At the r2SCAN+rVV10 with independent particles and HSE06's gap level, In2ZrBr6 [I4/m] shows an independent-particle electronic dielectric constant of 5.03, an Abbe number (ν_d) of 10.3, a spread of the absorption onset energy E_onset between polarisations of 0.03 eV, a maximum theoretical power conversion efficiency (PCE) of a solar absorber layer 500 nm thick of 2.2 % and an α(589 nm) of 0.00 per μm. According to r2SCAN with independent particles and HSE06's gap, Hg6B4O9 [R3, rhombohedral] has an independent-particle electronic dielectric constant of 4.26, an Abbe number (ν_d) of 15.3, a spread of the absorption onset energy E_onset between polarisations of 0.00 eV and an α(589 nm) of 0.00 per μm.